formula	symmetry	case	theory	remark	result	lab value
tetragonal OPd	P4_2/mmc, No. 131	-	HSE03	-	theoretical largest E_g near the Fermi energy 0.605 eV; theoretical energy gap between occupied and unoccupied states 0.605 eV	band gap 1.0 eV
Ba2GaSe(0 0 1) surface	Cmcm, No. 63	film thickness 6.8 Å	PET-OMAD-S (machine-learned potential)	-	surface formation energy 0.5 J/m²	-
As5Ga5In2Sb2	Cm, No. 8	point defect Va(Ga)^0 (site 5 of 5), supercell size: 42 atoms, reference: pure elements	r2SCAN+rVV10	doubtful: it includes the strain energy of another functional's geometry	formation energy E_f 2.2 eV	-
AgCr2S4(0 0 1) surface	C2/m, No. 12	film thickness 15.8 Å	LDA	-	theoretical VBM–CBM gap 0.0 eV	-
Pt7Rh3	C2/m, No. 12	-	PET-MAD-S 1.6 (machine-learned potential)	without LO-TO splitting	highest Γ-point phonon frequency 203 1/cm	-
BHf4N2	Cmcm, No. 63	-	BEEF-vdW	-	density of states within about 0.4 eV of the Fermi energy 0.376 states/eV per atom	-
CaCoMnGe2	I-4m2	neutral Ge-on-Mn antisite, 25-atom cell	r²SCAN	-	mean outward displacement of first-shell atoms from the defect site 0.050 Å; maximum host-atom displacement Δr_max 0.100 Å	-
Sc5TiAs6	C2/m	(010) surface, 11.4 Å film	MACE-MPA-0 (machine-learned potential)	-	surface formation energy 1.2 J/m²	-
Ca2RuRh3Si4	P-4m2	Co substituting for Rh (site 2 of 3), 1 in 12	PET-OMat-S (machine-learned potential)	-	ΔE_sub 1.0 eV	-
MgGeAs2	I-42d	Bi substituting for As, 1 in 16	r²SCAN	-	lattice parameter along the a axis 5.999 Å; c-axis length 11.17 Å; ⟨d⟩ from the doped site to its 4 NNs 2.744 Å; lattice volume change on a per-atom basis 1.995 %	-
Pb4S7Sn3	R3m, No. 160	-	GGA-PBEsol	-	formation enthalpy -0.5 eV/atom	-
Hf3Se7TeZr	P3m1, No. 156	-	MS0	-	density of states within about 0.4 eV of the Fermi energy 0.167 states/eV per atom	-
Br4Cl2HfZr	C2, No. 5	-	rev-vdW-DF2	-	volume 29 Å³ per atom	-
Pd2Ta3	I4/mmm, No. 139	point defect Va(Ta)^0 (next to 2 Pd and 12 Ta), supercell of 25 atoms, under palladium-rich conditions	GGA-PBEsol	-	formation energy E_f 2.8 eV	-
L12 Cu3Pt	-	point defect Co(Pt), substitution level 1/8	GGA-PBEsol	-	density of states within about 0.4 eV of the Fermi energy 0.554 states/eV per atom; electron spin polarization in an energy window around E_F -21.57 %; largest local spin magnetic moment μ_spin 1.574 μB	-
GeS2Se2Sn	P1, No. 1	-	r2SCAN+D3(BJ)	-	mean nearest-neighbour (NN) distance of tin for a coordination number of 4 2.482 Å	-
IrMnRhSi	F-43m, No. 216	-	GGA-PBEsol	-	volume 13 Å³ per atom	-
CaMgGe	P31m	neutral Ge vacancy (next to 3 Ca and 6 Mg), 27-atom cell	GGA-PBEsol	doubtful	M_tot per cell 0.209 μB; largest local spin magnetic moment μ_spin 0.009 μB	-
CaZn11	I4_1/amd, No. 141	point defect Va(Zn)^0 (site 3 of 3), 24-atom simulation cell	HSE	-	density of states within about 0.4 eV of the Fermi energy 0.203 states/eV per atom	-
Cu4GaTe5	Cm	neutral Te vacancy (site 3 of 5), 30-atom cell	GGA-PBEsol	-	density of states within about 0.4 eV of the Fermi energy 0.553 states/eV per atom	-
CuF4Sr	I4/mcm, No. 140	point defect Va(Cu)^0, 24-atom simulation cell	r²SCAN	doubtful	M_tot per cell 3 μB	-
O4TiV	Pmc2_1, No. 26	point defect Fe(V), substitution level 1/4	HSE	-	lattice parameter along the a axis 3.770 Å; lattice parameter b 8.674 Å; c-axis length 5.944 Å; ⟨d⟩ from the doped site to its 5 NNs 1.928 Å; lattice volume change on a per-atom basis 1.853 %	-
Co5TaTi4(1 0 1) surface	P4/mmm, No. 123	film thickness 11.4 Å	r²SCAN	-	electron work function 4.0 eV	-
Al2Co3Pt2Ti3	C2/m, No. 12	-	PET-OMat-S (machine-learned potential)	-	volume 14 Å³ per atom	-